Calculated properties

orthorhombic yttrium magnesium aluminum selenide (YMgAlSe4) (Imma), calcium replacing yttrium (Ca(Y)), at the chemical potential limit most favorable to the defect | r2SCAN+rVV10 with HSE06 band edges (remark: further charges may be stable) | formation energy at the VBM for charge state 0 1.25 eV | formation energy at the VBM for charge state -1 1.62 eV
hexagonal sodium barium palladium hydride (NaBaPdH3) (P63/mmc), hydrogen-site vacancy (V(H)), μ_i fixed by the host's decomposition phases | r2SCAN with HSE06 band edges | formation energy at the VBM for charge state +3 -0.23 eV | formation energy at the VBM for charge state +1 -0.76 eV | formation energy at the VBM for charge state 0 0.57 eV | formation energy at the VBM for charge state -1 2.43 eV